Simulation summary

Cs4AuBr3 (Cmmm) | r2SCAN+rVV10 | mean electron effective mass 0.74 m_e
RbNaTl2Cl4 (P2/m, #10) | r2SCAN+rVV10 | field gradient Vzz (Rb) -2.44 ×10²¹ V/m² | field gradient's asymmetry (Rb) 0.37 | quadrupole coupling size (Rb) 7.88 MHz | highest NQR line (Rb) 4.03 MHz | field gradient Vzz (Na) 0.21 ×10²¹ V/m² | field gradient's asymmetry (Na) 0.68
Tl2AgCrCl6 (C2/m, #12) | r2SCAN+U+rVV10 shifted to the HSE06 gap | onset of direct absorption at 1 per μm 3.02 eV | calculated onset above band gap 0.05 eV | onset of direct absorption at 10 per μm 3.22 eV | direct absorption at 589 nm 0.00 per μm | efficiency of an ideal solar cell 0.5 μm thick by direct absorption 4.4 %
Y5Bi (Cmmm, #65) | DFT-r2SCAN | interband ε2 (3 eV) 12 | interband ε2 (5 eV) 5.9
Cu2InO4 (I41/a) | GW (G₀W₀@r2SCAN) | quasiparticle weight at valence top 0.66 | quasiparticle weight at conduction bottom 0.66
BaCaAu2 (P6_3/mmc, #194) | DFT-r2SCAN | field gradient Vzz (Ba) -5.75 ×10²¹ V/m² | field gradient's asymmetry (Ba) 0.00 | quadrupole coupling size (Ba) 32.8 MHz | highest NQR line (Ba) 16.4 MHz | field gradient Vzz (Ca) 4.26 ×10²¹ V/m² | field gradient's asymmetry (Ca) 0.00
Sb8Te9 (R-3m) | r2SCAN+rVV10 | elastic constant (C11) 79.0 GPa | elastic constant (C12) 21.7 GPa | elastic constant (C13) 21.3 GPa | elastic constant (C33) 34.1 GPa | elastic constant (C44) 24.8 GPa | elastic constant (C14) -13.0 GPa
Sc6RuIn3 (P2_1/m, #11) | DFT-r2SCAN | formation energy -0.49 eV/atom
La2MgIn8 (P4/mmm) | DFT-r2SCAN | states at the Fermi level 0.42 per eV per atom
Tc6PdPt (P-6m2, #187) | DFT-r2SCAN | states at the Fermi level per eV per atom of its element (Tc 4d) 0.39 | states at the Fermi level per eV per atom of its element (Pd 4d) 0.11 | states at the Fermi level per eV per atom of its element (Pt 5d) 0.11
LiBa4CuO4(CO3)2 (I-42m, #121) | r2SCAN shifted to the HSE06 gap | refractive index at long wavelengths 1.88 | electronic permittivity 3.53 | refractive index at 589 nm 1.93 | birefringence at long wavelengths 0.099 | birefringence at 589 nm 0.143 | Abbe number 20
Cs2Rb3InCl6 (C2/m, #12) | r2SCAN+rVV10 shifted to the HSE06 gap | onset of direct absorption at 1 per μm 4.54 eV | calculated onset above band gap 0.14 eV | onset of direct absorption at 10 per μm 4.81 eV | direct absorption at 589 nm 0.00 per μm | efficiency of an ideal solar cell 0.5 μm thick by direct absorption 0.0 %
perovskite sodium nickel fluoride | r2SCAN+U | elastic constant (C44) 30.9 GPa | elastic constant (C55) 48.5 GPa | elastic constant (C66) 39.0 GPa
La2Al2I (P63/mmc) | r2SCAN+rVV10 | electrons per atom (filled shells, La 5d) 2.3 | band centre from the Fermi level (filled shells, La 5d) -1.94 eV | electrons per atom (filled shells, La 4f) 0.1 | band centre from the Fermi level (filled shells, La 4f) -1.89 eV | electrons per atom (filled shells, Al 3p) 2.2 | band centre from the Fermi level (filled shells, Al 3p) -2.13 eV
Ag5In (Amm2, #38) | DFT-r2SCAN | electrons per atom (filled shells, Ag 4d) 9.9 | band centre from the Fermi level (filled shells, Ag 4d) -4.93 eV | electrons per atom (filled shells, In 5s) 1.3 | band centre from the Fermi level (filled shells, In 5s) -6.08 eV | electrons per atom (filled shells, In 5p) 2.6 | band centre from the Fermi level (filled shells, In 5p) -3.50 eV
La2MoO6 (C2/c, #15) | DFT-r2SCAN | bulk over shear modulus 2.05 | longitudinal sound speed 5.22 km/s | transverse sound speed 2.84 km/s | mean sound speed 3.16 km/s | Debye temperature 384 K | minimum lattice thermal conductivity 1.0 W/(m K)